Simulation summary

crystal; symmetry; system; method; product ρλ of resistivity and mean free path (constant mean free path, along a) [×10⁻¹⁶ Ω m²]; product ρλ of resistivity and mean free path (constant mean free path, along c) [×10⁻¹⁶ Ω m²]; product ρλ of resistivity and mean free path (constant mean free path, from the conductivity's mean over directions) [×10⁻¹⁶ Ω m²]
CaHgSn; P63mc, no. 186; r2SCAN structure; GGA-PBEsol; 49.4; 104; 59.9
LaNiBN; P4/nmm, no. 129; r2SCAN structure; LAK; 10.5; 19.7; 12.4